Computed values

r²SCAN+SOC run on La6Al2O in Fm-3m finished: density of states within about 0.2 eV of the Fermi energy = 0.908 states/eV per atom
DFT-HSE06 run on Y2Sc2Se3S in Pm, -3% biaxial strain in the (001) plane finished: cell volume per atom = 21 Å^3/atom
DFT-r2SCAN run on Ni6GeSi2 in P-6 finished: enthalpy of formation = -0.4 eV atom⁻¹
PET-OMAD-S+D3(BJ) (machine-learned potential) run on Sn2PtS3Se3 in P3m1, at 2 GPa (remark: doubtful: it relaxed to a cell whose proportions differ from the given one's by over 8%) finished: lowest optical-branch frequency at the BZ center (negative for an imaginary mode) = 43.49 cm-1
DFT-PBEsol run on Mg2Zn3CdO6 in P1 finished: longitudinal acoustic velocity (polycrystalline average) = 5.899 km s⁻¹, transverse acoustic velocity v_T in polycrystalline form = 2.671 km s⁻¹, θ_D from elastic constants = 387.0 K
DFT-r2SCAN run on Ba3In2O6 in I4/mmm, -1% biaxial strain in the (110) plane finished: energy difference ΔE with respect to the unstrained lattice = 2.214 meV per atom, half-trace of the in-plane stress tensor (compression negative) = -2.074 GPa
PBEsol+DMFT run on Rb2CrBr4 in I4/mmm finished: largest paramagnetic-state d-shell local moment at long times = 3.970 μB, max. instantaneous d moment = 4.038 μB
PET-MAD-S 1.6 (machine-learned potential) run on Ag2PbSiS2Se2 in C2 finished: bulk modulus = 37 GPa